First-principles data

RPBE//r2SCAN+rVV10 gives the reaction La* + 3 Cl* + 3 Hhfac(g) → La vacancy + La(hfac)3(g) + 3 HCl(g) at a top La atom (originally bonded to 8 Cl) on LaCl3(10-10) (1.96 nm² cell) (remark: r2SCAN+rVV10 missed its lab check on which materials etch) an overall reaction energy per atom removed of 1.38 eV.
ωB97M-V//r2SCAN+rVV10 gives the etch step (*Ge)2(*GeH)Ge(OH) + HF(g) + H2O(g) → (*Ge)2(*GeH)GeF + H2O(g) + H2O(g) (HF replacing OH, with H2O as the proton's relay) on OH,H-co-terminated Ge(100)-(2×1), one OH and one H per dimer, with same-side placement of every OH in the row (at a site where one Ge atom starts bonded to O at 1.80, Ge at 2.44, Ge at 2.45, Ge at 2.51 Å, 1.28 nm² cell) (remark: not checked against measurements) a pre-reaction coadsorption energy of both molecules, negative when bound of -1.32 eV, a net reaction energy including product desorption, relative to the separated reactants of -0.26 eV, a reaction energy from the separated reactants to the adsorbed products, before desorption of -1.18 eV and a co-desorption energy of the two gaseous products of 0.91 eV.
CCSD(T)//ωB97X-D3(BJ) predicts that the dissociation of BOF2 into BF2 and O in the gas phase (remark: not checked against measurements) has a 0 K bond dissociation energy of 5.66 eV.
r2SCAN + Boltzmann transport with a constant mean free path predicts that Li2AgIn in F-43m (r2SCAN structure) (remark: this method missed its lab check) has an effective carrier density derived from the magnitude of the averaged Hall coefficient at 295 K of 9.40 ×10²² cm⁻³ and a Hall mobility per nm of mean free path at 295 K of 0.679 cm²/Vs.